Computed values

formula; system; method; remark; result
Ta_Ti in C49-TiSi2(021) (Si termination, site depth 1.3 Å); cell axes ordered a < c < b; RPBE on rescaled rev-vdW-DF2 geometries; "the same calculation in rev-vdW-DF2 missed its lab check on pure metals; the real surface would probably be partly covered by its own adatoms"; "formation energy of substitutional Ta on the Ti site (referenced to the elemental solids) 0.44 eV; segregation energy relative to the equivalent site 4.5 Å below the surface (negative if this site is favored) -0.09 eV"
substitutional Pd at the Ni site 3.3 Å below the Ni/Si-terminated NiSi(010) surface; indexed with b < a < c; RPBE on rescaled rev-vdW-DF2 geometries; the same calculation in rev-vdW-DF2 missed its lab check on pure metals; "substitution energy of Pd for Ni relative to solid Pd and ferromagnetic bulk Ni 0.20 eV; segregation energy relative to the equivalent site 5.0 Å below the surface (negative if this site is favored) -0.01 eV"
Si/Ti-terminated TiSi(210) with one Ti atom 5.1 Å below the surface replaced by B; unit-cell axes b < c < a, B not retained on the lattice site; BEEF-vdW on rescaled rev-vdW-DF2 geometries; the same calculation in rev-vdW-DF2 missed its lab check on pure metals; ΔE_sub (B from BH3(g) − 3/2 H2(g), Ti to Ti(s)) 2.94 eV
substitutional H on one Sc site 4.8 Å below the Sc-terminated ScSi(010) surface; axes c < a < b, H sits at the side of the vacancy, whose formation is included; BEEF-vdW on rescaled rev-vdW-DF2 geometries; the same calculation in rev-vdW-DF2 missed its lab check on pure metals; H-for-Sc substitution energy vs. ½ H2(g) and bulk Sc 3.19 eV
one hydrogen atom incorporated on the silicon sublattice in the outermost plane of the silicon-terminated (021) face of ZrSi2; axes c < a < b, H sits at the side of the vacancy, whose formation is included; BEEF-vdW on rescaled rev-vdW-DF2 geometries; the same calculation in rev-vdW-DF2 missed its lab check on pure metals; "H-for-Si substitution energy vs. ½ H2(g) and bulk Si 0.00 eV; segregation energy relative to the equivalent site 5.6 Å below the surface (negative if this site is favored) -1.71 eV"
single Mo-for-Ta substitution 3.3 Å deep in the N-terminated ε-TaN(10-11) slab; -; BEEF-vdW on rescaled rev-vdW-DF2 geometries; the same calculation in rev-vdW-DF2 missed its lab check on pure metals; formation energy of substitutional Mo on the Ta site (referenced to the elemental solids) 1.23 eV
substitutional Rh at a lattice site 5.2 Å below the ferromagnetic Ni(100) surface; -; rev-vdW-DF2; this method missed its lab check on pure metals; substitution energy of Rh for Ni relative to solid Rh and ferromagnetic bulk Ni 0.15 eV
substitutional Sb on the Zr site in amorphous ZrB2; averaged over sites; RPBE on r2SCAN geometries; "not checked against measurements; a learned potential made the glass"; E_sub (vs. bulk Sb and bulk Zr) 3.90 eV
substitutional Ga on the Zr site in amorphous ZrB2; averaged over sites; RPBE on r2SCAN geometries; "not checked against measurements; a learned potential made the glass"; E_sub (vs. bulk Ga and bulk Zr) 2.57 eV
In in place of one Si atom in the top plane of the Mo/Si-terminated tetragonal MoSi2(110) surface; In relaxes off the site; r2SCAN+rVV10 on rescaled rev-vdW-DF2 geometries; the same calculation in rev-vdW-DF2 missed its lab check on pure metals; "ΔE_sub (In from InH3(g) − 3/2 H2(g), Si to Si(s)) -1.65 eV; segregation energy relative to the equivalent site 4.5 Å below the surface (negative if this site is favored) -1.95 eV"
substitutional Rh at the Co site 0.9 Å below the Co/Si-terminated CoSi(100) surface; -; r2SCAN+rVV10 on rescaled rev-vdW-DF2 geometries; "the same calculation in rev-vdW-DF2 missed its lab check on pure metals; the slab may have a lower magnetic state; the clean slab may be magnetic"; substitution energy of Rh for Co relative to solid Rh and ferromagnetic bulk Co -0.67 eV
substitutional Ir at the Al site 4.3 Å below the Al/Rh-terminated RhAl(110) surface; -; r2SCAN+rVV10 on rescaled rev-vdW-DF2 geometries; the same calculation in rev-vdW-DF2 missed its lab check on pure metals; formation energy of substitutional Ir on the Al site (referenced to the elemental solids) 3.97 eV
Zn_Ni in NiAl(100) (Al-terminated, site depth 1.4 Å); -; r2SCAN+rVV10 on rescaled rev-vdW-DF2 geometries; "the same calculation in rev-vdW-DF2 missed its lab check on pure metals; the clean slab may be magnetic"; substitution energy of Zn for Ni relative to solid Zn and ferromagnetic bulk Ni 1.57 eV
Pd substituting for one Al atom in the top layer of Al/Co-terminated CoAl(110); -; rev-vdW-DF2; this method missed its lab check on pure metals; "formation energy of substitutional Pd on the Al site (referenced to the elemental solids) 1.51 eV; segregation energy relative to the equivalent site 4.1 Å below the surface (negative if this site is favored) -0.58 eV"
Ge substituting for one Ti atom in the first layer of the Ti(0001) surface; -; rev-vdW-DF2; "this method missed its lab check on pure metals; magnetic, but relaxed without spin"; "formation energy of substitutional Ge on the Ti site (referenced to the elemental solids) -2.24 eV; segregation energy relative to the equivalent site 4.5 Å below the surface (negative if this site is favored) -0.61 eV"
substitutional Be on the W site in amorphous W4N; averaged over sites; r2SCAN; "not checked against measurements; a learned potential made the glass"; E_sub (vs. bulk Be and bulk W) 0.13 eV
substitutional Re on the Ta site in amorphous Cu50Ta50; averaged over sites; r2SCAN; "not checked against measurements; a learned potential made the glass; only 2 sites gave a value"; E_sub (vs. bulk Re and bulk Ta) -0.20 eV
substitutional H on one Al site 5.8 Å below the Al-terminated RuAl(100) surface; H displaced to one side of the vacant site, energy includes forming the vacancy; RPBE on rescaled rev-vdW-DF2 geometries; the same calculation in rev-vdW-DF2 missed its lab check on pure metals; H-for-Al substitution energy vs. ½ H2(g) and bulk Al 3.94 eV
Zr in place of one Pt atom in the top plane of the Pt(111) surface; -; r2SCAN+rVV10 on rescaled rev-vdW-DF2 geometries; the same calculation in rev-vdW-DF2 missed its lab check on pure metals; "formation energy of substitutional Zr on the Pt site (referenced to the elemental solids) -4.13 eV; segregation energy relative to the equivalent site 4.6 Å below the surface (negative if this site is favored) 0.53 eV"
single H dopant replacing a host atom 1.9 Å under the Pd(100) surface; H displaced to one side of the vacant site, energy includes forming the vacancy; BEEF-vdW on rescaled rev-vdW-DF2 geometries; the same calculation in rev-vdW-DF2 missed its lab check on pure metals; "H-for-Pd substitution energy vs. ½ H2(g) and bulk Pd 0.75 eV; segregation energy relative to the equivalent site 3.9 Å below the surface (negative if this site is favored) -0.28 eV"
Be on Mo's site in amorphous MoN; mean over sites; PBEsol on r2SCAN geometries; "not checked against measurements; a learned potential made the glass"; E_sub (vs. bulk Be and bulk Mo) 0.38 eV
substitutional Y on the W site in amorphous Ni55W45; averaged over sites; RPBE on r2SCAN geometries; "not checked against measurements; a learned potential made the glass; only 1 site gave a value"; E_sub (vs. bulk Y and bulk W) 0.28 eV
Pd in place of one Ni atom 0.7 Å below the Si-terminated NiSi2(111) surface; -; RPBE on rescaled rev-vdW-DF2 geometries; the same calculation in rev-vdW-DF2 missed its lab check on pure metals; "substitution energy of Pd for Ni relative to solid Pd and ferromagnetic bulk Ni 0.40 eV; segregation energy relative to the equivalent site 3.8 Å below the surface (negative if this site is favored) -0.21 eV"
Ni substituted for one N atom 2.1 Å below the TiN(100) surface; -; r2SCAN+rVV10 on rescaled rev-vdW-DF2 geometries; the same calculation in rev-vdW-DF2 missed its lab check on pure metals; "substitution energy (Ni taken from ferromagnetic solid Ni, N returned to gaseous NH3 minus 3/2 H2) 4.75 eV; segregation energy relative to the equivalent site 4.3 Å below the surface (negative if this site is favored) -0.05 eV"
substitutional Zr on the W site in amorphous W64B20N16; averaged over sites; RPBE on r2SCAN geometries; "not checked against measurements; a learned potential made the glass"; E_sub (vs. bulk Zr and bulk W) -0.53 eV
substitutional Si on the Ni site in amorphous Ni55W45; averaged over sites; RPBE on r2SCAN geometries; "not checked against measurements; a learned potential made the glass"; E_sub (vs. bulk Si and bulk Ni) -1.00 eV
Ir substituting for one Mo atom in the first layer of the Mo(100) surface; -; RPBE on rescaled rev-vdW-DF2 geometries; the same calculation in rev-vdW-DF2 missed its lab check on pure metals; "formation energy of substitutional Ir on the Mo site (referenced to the elemental solids) -1.07 eV; segregation energy relative to the equivalent site 4.6 Å below the surface (negative if this site is favored) -1.15 eV"
single Zr dopant replacing a host atom 4.4 Å under the W(110) surface; -; RPBE on rescaled rev-vdW-DF2 geometries; the same calculation in rev-vdW-DF2 missed its lab check on pure metals; formation energy of substitutional Zr on the W site (referenced to the elemental solids) 0.01 eV
Pt on Ta's site in amorphous Ta4N; mean over sites; r2SCAN; "not checked against measurements; a learned potential made the glass"; E_sub (vs. bulk Pt and bulk Ta) -0.23 eV
K on W's site in amorphous W50Si20N30; mean over sites; r2SCAN; "not checked against measurements; a learned potential made the glass; the glass settled further at some sites"; E_sub (vs. bulk K and bulk W) 3.35 eV
single Zr dopant replacing a host atom 2.2 Å under the Ta(110) surface; -; RPBE on rescaled rev-vdW-DF2 geometries; the same calculation in rev-vdW-DF2 missed its lab check on pure metals; "formation energy of substitutional Zr on the Ta site (referenced to the elemental solids) 0.54 eV; segregation energy relative to the equivalent site 4.6 Å below the surface (negative if this site is favored) 0.03 eV"
Zr in place of one Rh atom 1.8 Å below the Rh(100) surface; -; r2SCAN+rVV10 on rescaled rev-vdW-DF2 geometries; the same calculation in rev-vdW-DF2 missed its lab check on pure metals; "formation energy of substitutional Zr on the Rh site (referenced to the elemental solids) -2.61 eV; segregation energy relative to the equivalent site 3.7 Å below the surface (negative if this site is favored) -0.51 eV"